Q: What does DFT-LDA give for B1 In1 N4 Sc2 [Cmmm]?
A: The formation enthalpy is -0.85 eV/atom.

Task: estimate the SevenNet-l3i5 (machine-learned potential) result for Ge1 N4 Si2 [P2₁/m].
Answer: formation enthalpy -0.77 eV/atom

Task: estimate the MACE-MPA-0 (machine-learned potential) result for Sc2YAlO6 [Cm].
Answer: formation enthalpy -3.43 eV/atom

Task: estimate the GGA-PBEsol result for Hf₅MoC₄ (hafnium molybdenum carbide) [P3̄m1].
Answer: formation enthalpy -0.60 eV/atom

Task: estimate the PW91 result for Cu4 Mg1 S4 Se1 [R3m].
Answer: formation enthalpy -0.36 eV/atom

Q: What does SevenNet-0 (machine-learned potential) give for As2 Ge1 S2 Te2 [I4̄m2]?
A: The formation enthalpy is 0.10 eV/atom.

Task: estimate the TPSS result for As1 Cd1 Cl1 Zn1 [R3m] (remark: doubtful: it includes the strain energy of another functional's geometry).
Answer: formation enthalpy -0.38 eV/atom

Q: What does GGA-PBE give for TiMn₂P (titanium manganese phosphide) [I4₁/amd]?
A: The formation enthalpy is -0.74 eV/atom.